| formula | symmetry | case | method | result | experiment |
|---|---|---|---|---|---|
| tungsten silicide WSi | No. 129 | uniaxial strain ε = +2% along [100] | r²SCAN | lattice constant c 5.549 Å; density 12.47 g/cm³; mean distance to the nearest neighbour 2.577 Å; shortest distance from Si to its first shell of neighbours 2.577 Å; longest distance from Si to its first shell of neighbours 3.231 Å; mean transverse strain -0.584 % | - |
| molybdenum nitride MoN | No. 194 | (101̄0) plane strained biaxially by -1.2% | r²SCAN | lattice constant c 11.26 Å; density 9.286 g/cm³; mean distance to the nearest neighbour 2.140 Å; shortest distance from Mo to its first shell of neighbours 2.123 Å; longest distance from Mo to its first shell of neighbours 2.199 Å; strain normal to the (10-10) plane 0.852 % | unstrained MoN (phase not stated): density = 9180 kg/m³ |
| lithium iridium selenide LiIrSe₂ | No. 166 | (112̄0) plane strained biaxially by -1.5% | r²SCAN | lattice constant c 17.93 Å; density 8.125 g/cm³; mean distance to the nearest neighbour 2.561 Å; shortest distance from Li to its first shell of neighbours 2.735 Å; longest distance from Li to its first shell of neighbours 2.783 Å; strain normal to the (11-20) plane 0.899 % | - |
| B2 Cd1 O6 Pb1 | No. 148 | (101̄0) plane strained biaxially by +2.4% | r²SCAN | lattice constant c 16.47 Å; density 6.247 g/cm³; mean distance to the nearest neighbour 1.551 Å; shortest distance from B to its first shell of neighbours 1.377 Å; longest distance from B to its first shell of neighbours 1.381 Å; strain normal to the (10-10) plane -1.948 % | - |